Calculated properties

With r²SCAN, we obtain for PbNb2O6 in No. 51 (in the BaNb2O6 lattice) a median energy of optical transitions of 5.764 eV.

With GAM, we obtain for Hf2ZrSiO8 in No. 111 a median energy of optical transitions of 8.550 eV.

With TASK, we obtain for tetragonal CsPbBr3 a median energy of optical transitions of 7.993 eV.

With mTASK, we obtain for HfSiC2 in No. 160 (+2.25% [0001] uniaxial strain) a median energy of optical transitions of 5.829 eV.

With rev-vdW-DF2, we obtain for HfO3 in No. 63 a median energy of optical transitions of 9.117 eV.

With LAK, we obtain for InAl4As4Sb in No. 119 a median energy of optical transitions of 4.587 eV.

With r²SCAN, we obtain for Ba2MgSeO6 in Fm-3m (-1.2% biaxial strain in the (001) plane) a median energy of optical transitions of 10.13 eV, an elastic strain energy of 2.640 meV/atom and an average in-plane stress (tensile positive) of -2.581 GPa.

Calculations on Ca3In2O6 in No. 139 (at a pressure of 3 GPa) with GGA-PBEsol yield a median energy of optical transitions of 7.061 eV.